Calculated properties

crystal; symmetry; system; functional; remark; result
bond cleavage in HCOOH* yielding CHOH* and O* on the (111) facet of Ir after preadsorption of 1.2 C5H4Et per nm²; -; A = 1.61 nm²; harmonic transition-state theory on rev-vdW-DF2; "this method missed its lab check on clean surfaces' barriers; any barrier to entering the layer is left out"; log10 of the unblocked reaction probability per gas-surface encounter at 300 °C (no blocking by the layer) -5.6
TiSi2; Fddd, #70; randomly distributed substitutional Ru on Ti sites, 11.9 defects per 100 lattice sites, i.e. 36% of the Ti sublattice, static lattice, directionally averaged; PBEsol + Kubo-Greenwood; the true value may be far higher, owing to localization; "residual (zero-temperature) resistivity 330 μΩ·cm; specific residual resistivity of the defects ρ_0/c 28 μΩ cm per % of sites"
Be-substituted Ge (Fd-3m, dopant site fraction 3.12%, dopant density 1.4×10²¹ cm⁻³); -; periodically repeated neutral dopants, lattice constants fixed at the undoped r2SCAN values, no SOC, L-point conduction band edge; LAK on r2SCAN geometries; not checked against measurements; "relative band velocity at E_F (doped/undoped, with the dopant-array band-folding correction) 0.99; spectral weight retained by the unfolded band at E_F 87 %; fraction of the band's weight on beryllium at the Fermi surface 2.9 %; host band weight on the substitution site before doping (at the Fermi surface) 3.1 %"
amorphous indium-gallium oxide (1:2 In:Ga); -; "O atom (bonded to 1 In and 2 Ga; 2.86 Å from the defect) at an O vacancy holding one H (charge +1; as H on metal; the missing O was bonded to 1 In and 2 Ga; nearest metals Ga at 1.9 Å, In at 2.2 Å, Ga at 2.3 Å, Ga at 3.1 Å and Ga at 3.7 Å)"; DFT-r2SCAN; "such values missed their lab check; a learned potential made the glass"; "NQCC C_Q for ¹⁷O 4.79 MHz; EFG asymmetry parameter η 0.26"
Ru2Al3; I4/mmm, #139; P interstitial (P_i), PH3 and H2 partial pressures of 1 bar each, compound formation neglected; RPBE on rescaled r2SCAN geometries; not checked against measurements; "log10 of the phosphorus solubility (atoms per host atom) at 100 °C -32.0; log10 of the phosphorus solubility (atoms per host atom) at 400 °C -17.7; log10 of the phosphorus solubility (atoms per host atom) at 800 °C -11.0"
H2O adsorbed on Ru(10-15) precovered with 1.2 dmbd per nm²; -; 1.69 nm² cell, dmbd: 2,3-dimethylbutadiene; optB88-vdW//rev-vdW-DF2; the same calculation in rev-vdW-DF2 missed its lab check on clean surfaces; chemisorption or physisorption energy (negative if bound) -0.81 eV
amorphous In-Ga oxide (In:Ga = 1:5); -; "O atom (bonded to 3 Ga; 3.78 Å from the defect) at interstitial H (charge -1; as a hydroxyl; nearest metals Ga at 2.4 Å, Ga at 2.5 Å, Ga at 2.5 Å, Ga at 2.7 Å and Ga at 2.8 Å)"; LAK on r2SCAN geometries; "such values missed their lab check; a learned potential made the glass; metals trap two of the electrons, and in HSE06 such forms are almost never as stable as charge +1"; NQCC C_Q for ¹⁷O 5.71 MHz
α-Al2O3; R-3c; interstitial Fe, net spin 2 μB at charge +2 and 3 μB at charge +1, in a metastable form at charge +2; DFT-HSE06; a lower electronic state was found; "generalised configuration coordinate offset ΔQ between the +2 and +1 charge states 1.31 amu^½ Å; largest single-atom relaxation between charge states +2 and +1 0.14 angstrom"
zinc-blende GaAs; -; Ta interstitial (Ta_i), charge +1, spin 1, about C3v symmetry, nucleus: Ga with 4 As at 2.39 to 2.61 Å and 1 Ta at 2.52 Å, 2.52 Å from the atom with the most spin; DD-PBE0 on HSE06 geometries; the isotropic part lacks core polarization; "⁶⁹Ga isotropic hyperfine coupling -103 MHz; ⁶⁹Ga anisotropic hyperfine parameter b (A∥ = a + 2b) 0.16 MHz"
MgZnSe2; P-4m2, #115; Rh dopant on a Zn site (RhZn), chemically ordered alloy; r2SCAN+rVV10; -; "d_NN(Rh–Se) at q = -1 2.51 angstrom; magnitude of the Rh displacement from its lattice site for defect charge -1 0.37 angstrom"
SiCH3(ads) → CH3(ads) + Si(ads) on Si-terminated Mo5Si3(110); -; -; RPBE//rev-vdW-DF2; not checked against measurements; ΔE of reaction with adsorbates at infinite separation 0.70 eV
low-density a-InGaZnO4 model with ρ = 4.75 g·cm⁻³; -; "O atom (neighbours Ga at 1.88 Å (which has 4 O), Ga at 1.91 Å (4 O), In at 2.29 Å (5 O); 2.28 Å from the defect) at an O vacancy (charge +2; the missing O was bonded to 2 In and 1 Ga; nearest metals In at 1.9 Å, In at 2.5 Å, Ga at 2.7 Å, Ga at 3.4 Å and In at 3.8 Å)"; r2SCAN with a full core hole; "such values missed their lab check; a learned potential made the glass"; "ΔE_onset (O K-edge XAS, relative to the same atom without the defect) -0.64 eV; change in oxygen K-edge X-ray absorption centroid energy from that of the same atom without the defect -0.35 eV"
bare Cu(100) slab; -; "surface Cu atom (bonded to 8 Cu, and to Cl of the adsorbate; level with the adsorbate-free surface's top heavy atom; one of 6 alike) beside the adsorbed product of the step WCl5 → WCl4* + Cl*, adsorbate coverage of 0.99 per nm²"; PBEsol ΔSCF on r2SCAN+rVV10 geometries; "its lab check passed, but had no case like this; may be in another magnetic state; the product may have lower forms"; "binding energy of the Cu 2p3/2 photoemission line (zero at the Fermi level, calibrated using one measured line) 932.42 eV; E_B(Cu 2p3/2) − E_B(substrate Cu 2p3/2) -0.39 eV"
Fe impurity at the Mo(110)/bcc-Ta(110) coincidence-site-lattice interface; -; substitutional solute, most open Mo site, 0.63 nm² of interface per solute atom, 9:8 commensurate surface cells, in-plane rotation 19.5°, tantalum strained 1.1% and 1.1%; DFT-r2SCAN; "not checked against measurements; an idealized interface, with no sites tried inside the Ta; an atom of the conductor has entered the other material"; segregation energy relative to a substitutional site in bulk Mo (negative = favorable segregation) -0.47 eV
thermal ALD of Ni2Si on Ni-terminated δ-Ni2Si(100) (axes b < a < c) from Ni(PF3)4, then Si2Cl6, then H2; -; doses: 10 Pa for 2 s then 100 Pa for 10 s then 100 Pa for 10 s, with 5 s purges; a mean-field microkinetic model on r2SCAN+rVV10//rev-vdW-DF2 (worse than guessing on published processes); "this model missed its lab check; growth from the precursor alone may be false; unlimited, CVD-like growth from an endless supply of gas; the precursor alone deposits more if its residues can form a compound; not yet steady"; "net Ni deposition per ALD cycle at 400 °C 1.6 atoms/nm²; net Si deposition per ALD cycle at 400 °C 0.90 atoms/nm²"
3C-SiC; F-43m; F on C's site, net spin 1 μB at charge +2 and 0 μB at charge +1; HISS; such values missed their lab check; "energy released on relaxing charge state +2 from the equilibrium geometry of charge state +1 to its own 1.19 eV; energy released on relaxing charge state +1 from the equilibrium geometry of charge state +2 to its own 0.61 eV"